orthorhombic elemental silicon (Imma) by DFT (r2SCAN) => mean Bader charge (Si) 0.00 e
CuSbS2 (Pnma) by r2SCAN+rVV10 => mean Bader charge (Cu) 0.49 e, mean Bader charge (Sb) 1.26 e, mean Bader charge (S) -0.88 e
monoclinic C18H16N2S2 (P2_1/c) by r2SCAN+rVV10 => mean Bader charge (C) 0.07 e, mean Bader charge (H) 0.07 e, mean Bader charge (N) -1.30 e, mean Bader charge (S) 0.12 e
Ba6ZnAl (I4/mmm) by DFT (r2SCAN) => mean Bader charge (Ba) 0.51 e, mean Bader charge (Zn) -1.31 e, mean Bader charge (Al) -1.74 e
orthorhombic dipotassium tritelluride (Pnma) by r2SCAN+rVV10 => mean Bader charge (K) 0.80 e, mean Bader charge (Te) -0.53 e
tetragonal Cd2Rb3Cl7 (I4/mmm) by r2SCAN+rVV10 => mean Bader charge (Rb) 0.88 e, mean Bader charge (Cd) 1.23 e, mean Bader charge (Cl) -0.73 e
tetragonal CrW4Ta (P4/mmm) by DFT (r2SCAN) => mean Bader charge (Ta) 0.74 e, mean Bader charge (W) -0.26 e, mean Bader charge (Cr) 0.29 e
monoclinic Zn3Mo2Sc4C3 (C2/c) by DFT (r2SCAN) => mean Bader charge (Sc) 1.61 e, mean Bader charge (Mo) 0.79 e, mean Bader charge (Zn) -0.83 e, mean Bader charge (C) -1.84 e
Ca5Cu2Ag (I4/mcm) by DFT (r2SCAN) => mean Bader charge (Ca) 1.23 e, mean Bader charge (Cu) -1.76 e, mean Bader charge (Ag) -2.60 e
AgPd2Br6 (C2/c) by r2SCAN+rVV10 => mean Bader charge (Ag) 0.57 e, mean Bader charge (Pd) 0.52 e, mean Bader charge (Br) -0.27 e
rhombohedral Re2Ra3O9 (R-3m) by DFT (r2SCAN) => mean Bader charge (Ra) 1.67 e, mean Bader charge (Re) 2.75 e, mean Bader charge (O) -1.17 e
tetragonal TlCs2I5 (I4mm) by r2SCAN+rVV10 => mean Bader charge (Cs) 0.85 e, mean Bader charge (Tl) 0.78 e, mean Bader charge (I) -0.50 e